First-principles data

Task: estimate the r2SCAN meta-GGA result for Al₃GaO₆ [P1̄].
Answer: V/N 10 A^3/atom

Task: estimate the Boltzmann equation in r2SCAN result for dolomite-type B₂BaO₆Ti [R3̄].
Answer: fraction of the phonon thermal conductivity carried by interband tunneling at room temperature (r2SCAN BTE) 20.06 %, r2SCAN Boltzmann-transport lattice thermal conductivity anisotropy (highest/lowest direction) at room temperature 3.49, smallest eigenvalue of the κL tensor at room temperature (r2SCAN-BTE) 0.95 W/m·K, average frequency-normalised phonon broadening at room temperature at the r2SCAN level 5.6 % and average lattice thermal conductivity at room temperature from the Boltzmann transport equation with r2SCAN 2.52 W/m·K

Task: estimate the r2SCAN meta-GGA result for the (100) facet of Nb₂O₇Sr₂ [P1̄].
Answer: surface energy γ 0.6 J m-2

Task: estimate the HSE06 hybrid DFT result for CdGaSbTe [R3m].
Answer: theoretical smallest direct gap 0.69 eV and theoretical band gap in the presence of spin-orbit coupling 0.42 eV

Q: What does r2SCAN+rVV10 give for Nb₂O₈Sr₃ [R3̄]?
A: The crystallographic density Dx is 4.79 g cm⁻³, the decomposition energy ΔEd (compound minus competing phases) is 69 meV per atom and the cohesive energy (E_coh) is 6.44 eV/atom.

Q: What does r2SCAN meta-GGA give for Sc6Pd5 [Immm]?
A: The crystallographic density Dx is 6.35 g cm⁻³, the decomposition energy ΔEd (compound minus competing phases) is 48 meV per atom, the cohesive energy (E_coh) is 4.85 eV/atom and the total DOS at the Fermi energy is 0.65 per eV per atom.

Q: What does r2SCAN+U give for O₇Se₂VZn [P2₁/c] (remark: the magnetic order is undecided)?
A: The magnetization M is 0.0 μB per atom.

Task: estimate the B3LYP result for AgAlCd₂O₄ [Pmn2₁].
Answer: formation energy from the elements -1.7 eV/atom

Q: What does r2SCAN, from the optical spectrum give for Ge₂PtTm [Immm]?
A: The free-carrier plasma frequency ωp is 3.47 eV.

Task: estimate the r2SCAN, for the best-conducting or the mean polarisation result for Ag₃Sc₂ [I4/mmm] (wavelength: 633, thickness: 10) (remark: above a zero of ε1 at 2.09 eV that is too damped to count).
Answer: lowest plasmon energy (best-conducting or mean polarization) 10.73 eV

Task: estimate the an optimally tuned hybrid (PBE-based, with a spin-orbit correction) result for weberite Ca₂O₇Sb₂.
Answer: theoretical Eg,dir − Eg,fund (OT hybrid functional) 0.31 eV

Q: What does r2SCAN+rVV10 give for CaS₂Zn [Pmn2₁]?
A: The crystallographic density Dx is 3.38 g cm⁻³.

Task: estimate the Boltzmann equation in r2SCAN+U, with Ni's mass set to 300 result for Cu₂NiO₅Si [C2/m] (temperature: 300, mass of: Ni, mass: 300.0) (remark: without scattering by spins).
Answer: average lattice thermal conductivity at room temperature (BTE, r2SCAN+U) with the atomic mass of one element changed 5.67 W/m·K, largest eigenvalue of the κl tensor at room temperature (Peierls–Boltzmann equation, r2SCAN+U, mass of one species rescaled) 7.41 W/m·K, minimum over directions of the lattice thermal conductivity κl at room temperature from r2SCAN+U Boltzmann transport with mass substitution on one element 3.89 W/m·K, κL,max/κL,min at room temperature with the mass of one element modified (r²SCAN+U, BTE) 1.91, average isotopically pure lattice thermal conductivity at room temperature (BTE, r2SCAN+U, atomic mass of one element modified) 5.79 W/m·K and r²SCAN+U phonon BTE thermal conductivity in the a direction at room temperature with a modified mass for one atomic species 6.22 W/m·K

Q: What does r2SCAN meta-GGA give for Cu₃GaIn₂Se₆ [C2]?
A: The r2SCAN-BTE κl ∥ a at room temperature is 5.40 W/m·K, the component of the lattice thermal conductivity tensor along b at room temperature (DFT-r2SCAN, BTE) is 5.76 W/m·K, the lattice contribution to the c-axis thermal conductivity at room temperature from Boltzmann transport theory at the r2SCAN level is 5.63 W/m·K, the thermal-conductivity-weighted median phonon mean free path at room temperature from r2SCAN BTE calculations is 221.2 nm, the average lattice thermal conductivity κL at room temperature without isotope scattering (Boltzmann transport equation, r2SCAN) is 5.62 W/m·K and the τ_4ph⁻¹/τ_tot⁻¹ for heat-carrying modes (r2SCAN-BTE, T = 300 K) is 16.0 %.

Task: estimate the DFT (PBEsol) result for B₂Ir₃Sc [P6/mmm].
Answer: bulk modulus K 276 GPa

Task: estimate the r2SCAN meta-GGA result for HfSbTe [Immm].
Answer: V/N 25 A^3/atom

Q: What does HSE06 hybrid DFT give for AgCuGa₂Se₂Te₂ [C2] (temperature: 300)?
A: The phonon thermal conductivity in the direction of highest conductivity at room temperature from HSE06 Boltzmann transport calculations is 2.32 W/m·K, the directionally averaged lattice thermal conductivity κL of the isotopically pure crystal at room temperature from the HSE06 phonon BTE is 2.07 W/m·K, the proportion of heat-carrying phonon scattering due to 4-phonon interactions at room temperature (Peierls-Boltzmann equation, HSE06 hybrid functional) is 17.1 %, the thermal-conductivity-weighted median phonon mean free path at room temperature from HSE06 BTE calculations is 90.7 nm, the phonon thermal conductivity along a at room temperature from the BTE with HSE06 force constants is 1.87 W/m·K and the BTE-calculated LTC along the b axis at room temperature using HSE06 is 1.99 W/m·K.

Task: estimate the phonons alone in r2SCAN, at 300 K result for BaCd₄Th [P6/mmm].
Answer: r2SCAN electron mean free path at room temperature 4.8 nm

Task: estimate the r2SCAN meta-GGA result for the (121) facet of AgCrS₂Se₂Sn [Imm2].
Answer: surface energy γ 0.5 J m-2

Q: What does r2SCAN+rVV10 give for CaO₄Se [I4₁/a]?
A: The magnetization M is 0.0 μB per atom.

Q: What does r2SCAN meta-GGA give for Al₁₂CaO₁₉ [P6₃mc]?
A: The magnetization M is 0.0 μB per atom.

Task: estimate the r2SCAN meta-GGA result for Al₅FeNi [Cmcm].
Answer: V/N 14 A^3/atom

Q: What does Boltzmann equation in r2SCAN+U give for MgNi₄O₈ [R3̄m] (temperature: 300)?
A: The average frequency-normalised phonon broadening at room temperature at the r2SCAN+U level is 0.6 % and the κC/(κP + κC) at room temperature (r2SCAN+U phonon BTE) is 0.91 %.

Task: estimate the r2SCAN meta-GGA result for GeLi₂Pt₃ [R3̄m].
Answer: shear modulus μ 58 GPa and E 153 GPa